[PET-OMat-S (machine-learned potential)] Pd9VNb2 [P4/mmm, no. 123], point defect Va_Nb^{0}, 24-atom cell, from the pure elements: energy of formation = 1.05 eV
[r2SCAN] Zn5YMg7 [Cm, no. 8], point defect v_Zn^{0} (12-fold site), 26-atom cell, from the pure elements: energy of formation = 1.39 eV
[r2SCAN] Nb3Se5 [P1, no. 1], point defect v_Se^{0} (site 7 of 10), 48-atom cell, Nb-rich: energy of formation = 1.56 eV
[WC] Y3GeTe2 [P-3m1, no. 164], point defect Te_Ge^{0}, 24-atom cell, from the pure elements (remark: doubtful: it includes the strain energy of another functional's geometry): energy of formation = -0.91 eV
[rMS-RPBEl] Al4Pd2RuLa [R-3m, no. 166], point defect v_La^{0}, 32-atom cell, from the pure elements (remark: doubtful: it includes the strain energy of another functional's geometry): energy of formation = 3.57 eV
[HSE06] AgNiMg2 [P4/mmm, no. 123], point defect v_Ni^{0}, 32-atom cell, from the pure elements (remark: doubtful: it includes the strain energy of another functional's geometry): energy of formation = 0.49 eV
[r2SCAN] Ge11Si [C2, no. 5], point defect v_Ge^{0} (site 4 of 6), 48-atom cell, Si-rich (remark: doubtful): energy of formation = 2.80 eV
[SG4] PtLaSi2 [Cmcm, no. 63], point defect v_Si^{0} (3-fold site), 32-atom cell, from the pure elements (remark: doubtful: it includes the strain energy of another functional's geometry): energy of formation = 2.23 eV
[HSE06] IrZrAs [P31m, no. 157], point defect As_Ir^{0}, 27-atom cell, from the pure elements (remark: doubtful: it includes the strain energy of another functional's geometry): energy of formation = 1.82 eV
[LDA] Ti4C2AsSe [P-6m2, no. 187], point defect v_Ti^{0} (site 2 of 2), 32-atom cell, from the pure elements (remark: doubtful: it includes the strain energy of another functional's geometry): energy of formation = 5.52 eV
[LDA] In2Ga2P3As [Pm], neutral P-on-As antisite (next to 1 Ga and 3 In), 32-atom cell, from the pure elements (remark: doubtful: it includes the strain energy of another functional's geometry): energy of formation = -0.08 eV
[PBEsol] Hg2Cd4Se3Te3 [P3m1, no. 156], point defect Te_i^{0}, 36-atom cell, from the pure elements: energy of formation = 1.64 eV